Computed values

baddeleyite-type HfO2, S–H defect pair (S_O–H_i), charge 0, spin 1/2, on the O site with 3 Hf at a mean 2.08 Å, about C1 symmetry, nucleus: S with 1 H at 1.84 Å and 3 Hf at 2.39 to 2.57 Å, part of the defect, 1.84 Å from the atom with the most spin by PBEsol on HSE06 geometries (remark: this charge is never the stable one; the isotropic part lacks core polarization) → isotropic ³³S hyperfine constant 17.8 MHz, anisotropic ³³S hyperfine parameter b (A∥ = a + 2b) 29.7 MHz
C [Fd-3m], N on C's site next to S on C's site, charge 0, spin 1/2, about Cs symmetry, nucleus: S with 3 C at 1.67 to 1.77 Å, part of the defect and with the most spin by PBEsol on HSE06 geometries (remark: this charge is never the stable one; the isotropic part lacks core polarization) → isotropic ³³S hyperfine constant 2.52 MHz, anisotropic ³³S hyperfine parameter b (A∥ = a + 2b) 17.3 MHz